Simulation summary

crystal	space group	case	theory	remark	result
Cu$_2$BeSiTe$_4$	I$\bar{4}$2m	(102) face, top layer Cu$_2$BeSiTe$_4$, then Cu$_2$BeSiTe$_4$	r2SCAN+rVV10	-	surface energy per unit area 0.55 J m⁻²
CdAs$_2$	I4$_1$22	$\mathrm{Sn_{As}}$ center, defect formation energy minimized over growth conditions	r2SCAN+rVV10 with HSE06 band edges	further charges may be stable	defect formation energy at mid-gap 1.30 eV
aeschynite-type YCrWO$_6$	-	(001) face, top layer half a layer of YO$_2$, then O, from the bulk band edges	HSE06	-	CBM depth below vacuum 3.06 eV
ferroelectric LiTaO3	R3c	N on O's site, in the growth that favours it most	r2SCAN with HSE06 band edges	-	defect formation energy at mid-gap 1.95 eV
BaTi$_2$F$_{10}$	C2/c	$\mathrm{Va_{F}}$ center, at (0.08, 0.36, 0.55), Wyckoff 8f	r2SCAN with HSE06 band edges	further charges may be stable; Its formation energy is below zero at every Fermi level, so either the crystal takes up this defect in bulk, or a competing phase that would limit it isn't listed	spectral width of the emission at T = 300 K (h⁺ capture, initial q = 0) 0.78 eV
double perovskite Ba$_2$ScNbO$_6$	-	(100) face, top layer ScNbO$_4$, then Ba$_2$O$_2$, from the bulk band edges	HSE06	-	VBM depth below vacuum 6.83 eV
Na$_3$AlP$_2$	Ibam	(010) face, top layer Na, then P, from the bulk band edges	r2SCAN	-	VBM depth below vacuum 2.82 eV
Sr$_2$YInS$_5$	Cmc2$_1$	(100) face, top layer Sr$_2$YInS$_5$, then Sr$_2$YInS$_5$	r2SCAN	-	height of occupied surface states above the valence-band maximum (VBM) 0.37 eV; E$_{CBM}$ − E$_{SS}$ (lowest unoccupied surface state) 0.18 eV; scalar surface stress ½ Tr f (positive if tensile) -0.2 N/m
MoO$_3$	P6$_3$/m	$\mathrm{H_{i}}$ center	HSE06	-	trap level E$_t$ − E$_v$ (+/0) 3.15 eV; trap depth E$_c$ − E$_t$ (+/0) 1.17 eV
Bi$_2$O$_2$(SO$_4$)	C2/c	$\mathrm{Va_{O}}$ center, 8f (0.25, 0.47, 0.62), growth conditions giving the lowest defect formation energy	r2SCAN with HSE06 band edges	further charges may be stable	defect formation energy at mid-gap 1.20 eV
SbO(SO4)	P-1	(010) surface, ending in O over S and O, from the bulk band edges	HSE06	-	CBM depth below vacuum 5.50 eV
Ruddlesden–Popper Sr$_3$Ti$_2$O$_7$	-	$\mathrm{O_{i}}$ center	HSE06	-	trap level E$_t$ − E$_v$ (+/0) 0.76 eV; trap depth E$_c$ − E$_t$ (+/0) 2.70 eV; trap level E$_t$ − E$_v$ (0/2−) 2.40 eV; trap depth E$_c$ − E$_t$ (0/2−) 1.06 eV
K$_3$Cd$_2$SbO$_6$	C2/m	$\mathrm{Va_{O}}$ center, most favourable growth environment for this defect, position 4i, (x, y, z) = (0.27, 0, 0.69)	r2SCAN with HSE06 band edges	further charges may be stable	defect formation energy at mid-gap 0.77 eV
RbGd$_2$CuSe$_4$	Cmcm	(001) face, top layer half a layer of RbCuSe, then Se, from the bulk band edges	r2SCAN+rVV10	-	VBM depth below vacuum 4.54 eV
Na$_2$SO$_4$·8H$_2$O	P$\bar{1}$	(111) face, top layer half a layer of O$_2$H$_2$, then NaH$_2$	r2SCAN+rVV10	-	surface energy per unit area 0.36 J m⁻²
zircon-type LuVO4	I41/amd	(110) surface, ending in 2 O over LuV, from the bulk band edges	r2SCAN	-	VBM depth below vacuum 8.32 eV